compound; system; method; remark; site-projected s spin magnetisation (PAW sphere) [electrons]; p spin population ρ_p inside the atom's PAW sphere [electrons]
amorphous InGaZnO4 (cooled at 270 K/ps); "O atom (neighbours Ga at 1.84 Å (which has 3 O), Ga at 1.89 Å (4 O), In at 2.19 Å (5 O); 2.79 Å from the defect) at an O vacancy (charge +1; the missing O was bonded to 1 In, 1 Ga and 2 Zn; nearest metals Ga at 1.8 Å, In at 2.1 Å, Zn at 2.3 Å, Zn at 2.5 Å and In at 3.6 Å)"; HSE06 on r2SCAN geometries; "a learned potential made the glass; this form is never the stable one in HSE06"; 0.007; 0.040